r²SCAN predicts that the 119Sn Mössbauer spectrum of La$_7$Ru$_2$Sn$_2$ in Imm2 has a Sn Mössbauer isomer shift with respect to CaSnO$_3$ or SnO$_2$ of 1.91 mm/s, a quadrupole splitting ΔE$_Q$ of Sn of 0.63 mm/s, an electric field gradient (EFG) V$_{zz}$ at tin nuclei of -6.91 ×10²¹ V/m² and a η of the EFG at Sn of 0.80.

r²SCAN predicts that BaCa2Ag6 in P6/mmm has a CIE 1976 lightness of 83, a CIELAB red-green coordinate a* of 2, a b* of 0.00 and a C* (CIELAB color) of 2.

r²SCAN+U gives MnO$_8$Ta$_2$Zn$_2$ in C2/c a magnitude of m$_s$(Mn) with SOC of 4.24 μB.

r²SCAN+rVV10 predicts that BiNO$_6$Se in C2/c has an avg. Bader vol. (Bi) of 17.3 Å^3, an avg. Bader vol. (N) of 5.3 Å^3, an avg. Bader vol. (Se) of 15.4 Å^3 and an avg. Bader vol. (O) of 13.8 Å^3.